DFT results

Interstitial N in monoclinic ZrO2 (space group P21/c) (charge +2, spin 1/2, about C1 symmetry, nucleus: Zr with 7 O at 2.04 to 2.46 Å, 3.3 Å from the atom with the most spin) was studied in DFT-HSE06, where its quadrupole interaction constant eQV_zz/h for zirconium-91 equals -40.9 MHz, its EFG asymmetry parameter η equals 0.81, its spin-up minus spin-down electron count in the atom's Voronoi cell equals 0.007 electrons, its s-projected spin magnetization within the atom's PAW sphere equals 0.001 electrons, its p contribution to the site's PAW-sphere spin magnetisation equals 0.001 electrons and its N_d↑ − N_d↓ in the atom's PAW sphere equals 0.004 electrons.
Substitutional aluminum on the zirconium site (Al(Zr)) in ordered Hf0.5Zr0.5O2 (space group Pc) (polar orthorhombic phase, Hf and Zr in alternate (001) planes, charge 0, spin 1/2, about C1 symmetry, nucleus: Zr with 7 O at 2.04 to 2.29 Å, 3.68 Å from the atom with the most spin) was studied in r2SCAN on HSE06 geometries (remark: a lower, rearranged state exists), where its quadrupole interaction constant eQV_zz/h for zirconium-91 equals -19.3 MHz and its spin-up minus spin-down electron count in the atom's Voronoi cell equals -0.001 electrons.